At the PBEsol level, cleavage through a sheet of As on Co sites in the (0001) plane of Co (P63/mmc) (4.78 As per nm² or 1 per 4 primitive cells of the plane, neutral cell, cut between atomic planes 1.98 Å apart) (remark: this method missed its lab check) shows a change in relaxed ideal work of fracture per As atom (energy at the new surface minus that in the bulk, negative if embrittling) of -1.38 eV and a relative change in relaxed W_sep vs. the pure crystal of -20.8 %.
At the r2SCAN level, cleavage along a (111) plane doped with As at Al sites in Al (aluminum) (Fm-3m) (arsenic sheet concentration 3.63/nm², equivalent to 1 in every 4 primitive planar cells, neutral supercell, split at an interlayer distance of 2.30 Å) (remark: this method missed its lab check) shows a change in relaxed ideal work of fracture per As atom (energy at the new surface minus that in the bulk, negative if embrittling) of -0.89 eV and a relative change in relaxed W_sep vs. the pure crystal of -27.5 %.